Formula	Symmetry	Functional	V/N [A^3/atom]
LiSr6Cu2O9	Immm	r²SCAN+U	14.4